DFT results

r2SCAN run on Nb3V8Mo in P3m1 finished: mean Nb Bader volume = 16.7 Å^3, mean V Bader volume = 13.5 Å^3, mean Mo Bader volume = 19.7 Å^3
r²SCAN+rVV10 run on Rb2KPuBr6 in P2_1/c, #14 finished: electron density-of-states effective mass = 20 mₑ, N_c at 300 K = 2.3e+21 cm⁻³, separation between the lowest conduction band and the next one of the same spin = 0.00 eV, energy of the opposite-spin conduction band minimum above the CBM = 1.67 eV, hole DOS mass m_dh = 22 mₑ, N_v at 300 K = 2.6e+21 cm⁻³
r²SCAN+rVV10 run on Ca2LaZn2Ge2 in R-3m, #166 (remark: metallic, and in good metals electrons carry most of the heat) finished: B/G = 1.57, longitudinal wave speed c_L = 4.34 km s⁻¹, shear wave velocity = 2.54 km s⁻¹, average acoustic velocity = 2.82 km s⁻¹, Θ_D = 283 K, minimum lattice thermal conductivity κ_min = 0.60 W/(m·K)
r²SCAN+rVV10 run on Ca2PBr in R-3m, #166 finished: hole effective mass m_h* in the (001) plane = 1.7 mₑ, hole eff. mass (c direction) = 3.3 mₑ
r²SCAN+U run on MgV6O15 in Cm, #8 finished: elastic modulus c44 = 40.7 GPa, elastic modulus c55 = 32.7 GPa, elastic modulus c66 = 45.2 GPa, elastic modulus c15 = -12.7 GPa, elastic modulus c25 = -11.9 GPa, elastic modulus c35 = -6.2 GPa
r2SCAN run on Ca8Ga2Sn in C2/m finished: elastic modulus c11 = 45.7 GPa, elastic modulus c12 = 14.6 GPa, elastic modulus c13 = 14.3 GPa, elastic modulus c22 = 59.5 GPa, elastic modulus c23 = 20.6 GPa, elastic modulus c33 = 51.6 GPa
r2SCAN run on V13Ga3 in Amm2, #38 finished: average QTAIM charge of V = 0.24 e, average QTAIM charge of Ga = -1.06 e
r²SCAN+rVV10 run on C13H9CdN5S5 in P-1, #2 finished: cadmium 4d occupation number per atom = 10, occupied Cd 4d band centre relative to the VBM = -6.97 eV, carbon 2p occupation number per atom = 2.6, occupied C 2p band centre relative to the VBM = -4.96 eV, nitrogen 2p occupation number per atom = 3.7, occupied N 2p band centre relative to the VBM = -3.98 eV
r2SCAN run on LaBO3 in P-1 finished: elastic modulus c44 = 25.3 GPa, elastic modulus c55 = 34.6 GPa, elastic modulus c66 = 45.6 GPa, elastic modulus c14 = -6.5 GPa, elastic modulus c15 = -30.7 GPa, elastic modulus c16 = -26.3 GPa
r2SCAN run on Pb8O5(AsO4)2 in C2/m, #12 finished: distance between the nearest arsenic and oxygen atoms = 1.69 angstrom, distance between the nearest lead and oxygen atoms = 2.19 angstrom
r²SCAN+rVV10 run on BiHgTeI in P3m1, #156 finished: m_e* = 0.28 mₑ
r²SCAN+rVV10 run on RbLuSe2 in P6_3/mmc, #194 finished: computed bandgap energy = 2.3 eV